DFT results

| Crystal | Space group | Method | Result |
|---|---|---|---|
| Cd4BeSe5 | I-4 | DFT-r2SCAN | r2SCAN Eg w/o SOC 1.53 eV |
| AmV₂O₅ | Pmmn, orthorhombic | r²SCAN+U | modulus of the Am atomic spin moment with SO coupling 5.55 Bohr magnetons; modulus of the V atomic spin moment with SO coupling 0.99 Bohr magnetons; total spin magnetization with SOC 8.85 μB per formula unit |
| pyrite-type Ir₃Te₈ | R3̄, rhombohedral | r²SCAN+rVV10 | DOS at the Fermi level (SOC included) 0.33 per eV per atom |
| RbCmTe₄ | P4/nbm, tetragonal | r²SCAN+rVV10 | VBM-referenced center of mass of the occupied Te 5s partial DOS -11.25 eV; n(Te 5p) per atom summed over filled states 4.4; VBM-referenced center of mass of the occupied Te 5p partial DOS -2.79 eV |
| Na₂Ni₂NpS₄ | C2/m, monoclinic | DFT-r2SCAN | average electron effective mass 3.50 m₀ |
| Tl₉SmTe₆ | I4/m, tetragonal | r²SCAN+rVV10 | atomic volume 32.6 Å3/atom |
| Li₃PaS₄ | P2/c, monoclinic | DFT-r2SCAN | electric field gradient Vzz at Pa 6.16 ×10²¹ V/m²; EFG asymmetry parameter η at the Pa site 0.81 |
| SnSeS | P6₃mc, hexagonal | r²SCAN+rVV10 | average QTAIM atomic volume of Sn 15.5 Å3; average QTAIM atomic volume of Se 30.4 Å3; average QTAIM atomic volume of S 28.4 Å3 |